Computed values

At the HSE06 with r2SCAN's spin-orbit shift level, a vertical CaI2/ZrNBr heterostructure of monolayers shows a computed band gap of the bottom layer of 2.58 eV and a computed band gap of the top layer of 4.65 eV.
At the HSE06 with r2SCAN's spin-orbit shift level, InSe on Mo0.5W0.5S2 shows a computed band gap of the bottom layer of 2.05 eV and a computed band gap of the top layer of 2.39 eV.